{"compound": "Cu2MgSnTe4", "space_group": "I-42m", "system": "pair: Cu Mg", "method": "a learned potential, in random cells that it relaxed and DFT didn't", "ordering energy from a machine-learning potential, with cells relaxed by the potential rather than by DFT [meV/atom]": 14}